DFT results

* SiHSiH* dissociation to 2 SiH* on Ru(101̄1): optB88-vdW//rev-vdW-DF2 (remark: not checked against measurements; an adsorbate has partly split) reaction energy relative to isolated adsorbed species, without coadsorbate interactions -0.07 eV
* fluorinated m-HfO₂(1̄11), F areal density 18.3 × 10¹⁴ cm⁻², reaction Hf* + F* + Sn(acac)2(g) → Hf(acac)* + SnF(acac)(g) at a top Hf atom (originally bonded to already come out onto the surface, 6.3 Å from its site, and has 6 F), reconstructed surface, 1.31 nm² cell: rev-vdW-DF2//r²SCAN+rVV10 (remark: not checked against measurements; the surface has many rebuilt forms, and lower ones may exist; the surface is metastable, as it has a lower form) ΔE_uptake of the ligand -1.01 eV
* α-Al₂O₃(0001)-supported Au_6 cluster (bare support), unreacted adsorbed state: HSE06+D3(BJ)//r²SCAN+rVV10 (remark: the same calculation in r2SCAN+rVV10 missed its lab check; the flat form isn't level) energy of the heaped or upright form less the flat-lying form 0.66 eV
* TiN (100), bare, reaction [C4H9S]* + MoOF4 → F* + [C4H9S]MoOF3* at a full inhibitor layer of butanethiol (bound by BuSH → C4H9S* + ½ H2; 5.6 per nm²), lateral cell area: 1.78 nm²: r²SCAN+rVV10 (remark: not checked against measurements; in the adsorbed product the ligand only bridges to the surface; other bonds change too; the reference layer relaxed to a lower form) reaction energy before product desorption, relative to the separated reactants -1.72 eV
* a-InGaZnO₄ (cooling rate 270 K/ps), In atom (bonded to 5 O; 3.44 Å from the defect) at interstitial H (charge +1; as a hydroxyl; nearest metals Ga at 2.5 Å, Zn at 2.5 Å, Ga at 2.7 Å, Ga at 3.4 Å and In at 3.4 Å): HSE06 on r²SCAN geometries (remark: such values missed their lab check, which had only other elements; a learned potential made the glass) ¹¹⁵In quadrupole coupling C_Q (eQV_zz/h) 198 MHz
* gas-phase dissociation NiCl2(OMe2) → NiCl(OMe2) + Cl: B2GP-PLYP-D3(BJ)//ωB97X-D3(BJ) (remark: not checked against measurements) bond dissociation energy (BDE) at 0 K 2.83 eV
* bimolecular gas-phase abstraction step H + SiH₄ → SiH₃ + H₂: PBE0-D3(BJ)//ωB97X-D3(BJ) H(products) − H(reactants) at 298 K -49.0 kJ mol⁻¹
* F⁻ + IF₄⁺ ion-pair channel of gas-phase IF₅ under electron impact: r²SCAN-D4//ωB97X-D3(BJ) (remark: not checked against measurements) thermochemical threshold at 0 K 10.24 eV
* amorphous oxide with a metal composition of In:Ga:Zn = 2:2:1, O atom (bonded to 1 In and 2 Ga; 2.72 Å from the defect) at interstitial H (charge -1; as H on metal; nearest metals Zn at 1.7 Å, Ga at 1.7 Å, Ga at 3.1 Å, Ga at 3.4 Å and Zn at 3.5 Å): r²SCAN (remark: such values missed their lab check; a learned potential made the glass; usually not the lowest form at this charge) ¹⁷O QCC (C_Q) 5.85 MHz, EFG asymmetry parameter η 0.11
* ZrB12 (space group Fm-3m): optB88-vdW//rev-vdW-DF2 (remark: not checked against measurements) Gibbs free energy of formation at 200 °C (harmonic approximation) -0.240 eV atom⁻¹, Gibbs free energy of formation at 300 °C (harmonic approximation) -0.242 eV atom⁻¹, Gibbs free energy of formation at 400 °C (harmonic approximation) -0.244 eV atom⁻¹
* the reaction SiH2OC(CH3)(CHC(CH3)(O))* → acac* + SiH2* on Si-terminated CoSi2(111), acac: acetylacetonate: harmonic transition-state theory on rev-vdW-DF2 (remark: this method missed its lab check on barriers) log10(k1/s⁻¹), forward step, T = 200 °C 4.5, log10(k1/s⁻¹), forward step, T = 300 °C 6.1, log10(k1/s⁻¹), forward step, T = 400 °C 7.3, log10 of the backward rate constant in site⁻¹ s⁻¹ at 300 °C and unit coverages 6.3
* clean Cu(111), (cyclopentadienyl)tris(dimethylamido)hafnium adsorbed on a full inhibitor layer of butanethiol (bound by BuSH → C4H9S* + ½ H2; 6.1 per nm²), less one molecule per cell,, lateral cell area: 1.48 nm²: r²SCAN+rVV10 (remark: not checked against measurements) adsorption energy for molecular (undissociated) adsorption, negative if favorable -0.77 eV
* monoclinic ZrO₂ (space group P2₁/c), Wᵢ defect, under the most favourable growth conditions for the dopant, Δμ_W = 0 eV relative to the elemental phase: r²SCAN with HSE06 band edges (remark: a lower state may be missing; an unsure finite-size correction; not checked against measurements) formation energy at the VBM for charge state +6 -9.79 eV, formation energy at the VBM for charge state +5 -8.62 eV, formation energy at the VBM for charge state +4 -6.68 eV
* CaPdIn (space group Pnma), DFT-r2SCAN optimised structure, b0 < a0 < c0: r²SCAN + Boltzmann transport with a constant mean free path (remark: this method missed its lab check; a component's sign depends on the scattering that is assumed; so anisotropic that a polycrystal's value can lie far from the mean) ordinary Hall effect (OHE) coefficient in a weak a-axis magnetic field at 295 K (negative for electrons) 3.58 ×10⁻¹⁰ m³/C, normal Hall coefficient at 295 K (low field along b, negative for n-type conduction) -0.089 ×10⁻¹⁰ m³/C, initial slope dρ_H/dB of the ordinary Hall resistivity at 295 K for B ∥ c (negative if electron-like) 2.55 ×10⁻¹⁰ m³/C, directionally averaged low-field Hall coefficient R0 at T = 295 K 2.01 ×10⁻¹⁰ m³/C
* Mo (701) surface (space group Im3̄m), unreconstructed (100) vicinal: r²SCAN+rVV10 on rescaled PBEsol geometries (remark: not checked against measurements) WF 3.92 eV; vs experimental value: Mo (Im-3m): work function = 4.36 eV
* w-AlN:Gd with Gd at 16.7% of cation sites, (0001) film, -3% biaxial strain, one Al₄₀Gd₈N₄₈ SQS: DFT-LDA (remark: not checked against measurements) static dielectric tensor component ε11 = ε22 at constant strain (3 ∥ c) 9.63, ε33^S (static) 11.18